At the PET-OMat-S (machine-learned potential) level, CuNiAl (P3m1) shows an E_form of -0.04 eV per atom.

According to r2SCAN+D3(BJ), C26H17F2NO4 (P-1) (under 2 GPa pressure) (remark: without LO-TO splitting) has a highest-frequency Γ mode without LO–TO splitting of 3274 cm^-1.

At the HSE12s level, CuF2H4O2 (C2/m) shows a maximum local spin moment of 0.856 μ_B. As measured, it has an ordered moment of 0.8 μB (for Cu, neutron diffraction).

According to r2SCAN+rVV10, columbite-type tin dioxide has an onset energy of strong light absorption (abs. coeff. 10/μm) of 4.148 eV, a spectral reflectance at 589 nm of 12.36 %, a RI at 589 nm of 2.084, an Im(ñ) at 589 nm of 0.008, a RI at 193 nm of 2.253 and an Im(ñ) at 193 nm of 0.528. Experimentally, SnO2 (P42/mnm) has a refractive index of 2 (mean index).

At the r²SCAN level, TiPdSi (P-62m) shows an average DOS within approximately ±0.2 eV of the Fermi level of 0.518 states/eV per atom, a Hill-averaged shear modulus GH of 87.08 GPa, a Young's modulus E in the Hill approximation of 224.4 GPa, a relative energy E_rel (reference: Pnma structure) of 36.01 meV/atom, a Poisson's ratio (Voigt–Reuss–Hill average) of 0.289 and a longitudinal sound velocity vl (polycrystalline) of 6.547 km/s.

According to MACE-MPA-0 (machine-learned potential), Mn3Ti2W (P4/mmm) has a mean atomic volume of 13.3 A^3/atom.

At the M08-HX level, NaBaLaBr6 (P3) shows a theoretical bandgap energy of 7.20 eV.

According to PET-OMat-S (machine-learned potential), FeIrZn4 (C2/m) has a bulk modulus B0 of 136 GPa.

According to EAM (force field), FeNi2Ta (I4/mmm) has a Debye temperature derived from elastic moduli of 359.9 K.

At the LDA level, LaSH (P-6m2) shows an E_form of -1.74 eV per atom.

At the GGA-PBEsol level, Cr6FePt5 (Immm) (on the lattice of Cr6FeCo5) (remark: doubtful: a control may not isolate what it is meant to, or may not be quite as described) shows an average DOS within approximately ±0.4 eV of the Fermi level of 1.260 states/eV per atom, a spin polarization near EF of 2.40 % and a maximum local spin moment of 0.327 μ_B.

At the GGA-PBEsol level, NbSi2Ti3 (Cmme) shows a mean atomic volume of 15.3 A^3/atom.